First-principles data

BaCu2Bi2 (P4/nmm) by OFR2 -> formation energy -0.37 eV per atom
W2InLuO8 (P-3m1, no. 164) by hybrid DFT (HSE06) -> calculated smallest direct gap 5.270 eV
HgCd2SeTe2 (Imm2, no. 44) by Stillinger-Weber (force field) -> volume 31.8 Å³ per atom
YRb3Cl6 (R-3, no. 148) by r2SCAN+rVV10 (remark: doubtful) -> hole mass (harmonic mean over directions) 4.877 m_e
Al2LaYSi2 (P-3m1, no. 164) by hybrid DFT (HSE06) -> bulk modulus 84 GPa
InKO2 (P63/mmc, no. 194), -1% (11-20) biaxial strain by DFT (PBEsol) (remark: without LO-TO splitting) -> highest zone-center phonon frequency 500 cm⁻¹
Ba4SbTe2Cl (I4/mmm, no. 139) by r2SCAN+D3(BJ) -> volume 41.8 Å³ per atom
SnBa3Te4 (Pm-3m, no. 221) by hybrid DFT (HSE06) (remark: doubtful: it includes the strain energy of another functional's geometry) -> energy of mixing from SnTe and BaTe in the Fm-3m structure 77.46 meV/atom